Simulation summary

| Crystal | Case | Theory | Remark | Segregation energy from a substitutional site in bulk RhAl (negative if bound) (most stable site) [eV] |
|---|---|---|---|---|
| Co substituting for Al at the Σ3 (111)[1-10] symmetric tilt grain boundary in CsCl-type RhAl | one solute atom per 0.61 nm² | PBEsol | not checked against measurements | -0.17 |